Calculated properties

the reactant complex of the gas-phase ligand exchange BH(CH3)2 + AlH3 → BH2CH3 + AlH2(CH3), singlet by PBE0-D3(BJ)//ωB97X-D3(BJ) (remark: not checked against measurements) -> enthalpy relative to the separated reactants at 298 K -131.0 kJ/mol
intermediate of the gas-phase ligand exchange Rh(EtCp)(CO)2 + Al(CH3)3 → Rh(CH3)(CO)2 + Al(EtCp)(CH3)2, singlet, with both the old and the new bonds by ωB97M-V//ωB97X-D3(BJ) (remark: not checked against measurements) -> enthalpy relative to the separated reactants at 298 K 21.0 kJ/mol